Calculated properties

According to harmonic transition-state theory on RPBE//rev-vdW-DF2, NH3* → NH2* + H* on Mo(110) precovered with 7.1 F/nm² (A = 1.12 nm²) (remark: the barrier may be too high, as the path starts above the reactants' lowest state; the layer rearranges into a higher form than its reference, and a lower one may exist; any barrier to entering the layer is left out) has a log10 of the probability of reaction per impinging gas molecule at 300 °C, provided the layer does not block it of -8.6.